CrRu2Ir (P4/mmm, No. 123) / DFT (r2SCAN) / mean Bader basin volume V_Bader of Cr: 9.3 Å³ / mean Bader basin volume V_Bader of Ru: 14.2 Å³ / mean Bader basin volume V_Bader of Ir: 16.8 Å³
Sc5Ru6Si (Immm, No. 71) / DFT (r2SCAN) / unscreened Drude plasma frequency ħω_p: 4.17 eV / unscreened plasma energy (minimum over polarisation directions): 3.12 eV / lowest plasmon frequency: 12.02 eV / percentage of solar radiation absorbed by an opaque slab: 41 % / visible light transmittance of a 10 nm film: 35 % / hyperbolic spectral bandwidth Δ(ħω): 0.00 eV
TaRhIrPt (Pmmm) / DFT (r2SCAN) / reflectance (λ = 450 nm): 60 % / reflectance (λ = 550 nm): 61 % / reflectance (λ = 633 nm): 55 % / reflectance (λ = 650 nm): 54 %
Cs3RhBr6 (C2/m, No. 12) / r²SCAN+rVV10 / energy above hull (E_hull): 61 meV atom⁻¹ / cohesive energy (E_coh): 3.14 eV per atom / ρ: 4.33 g/cc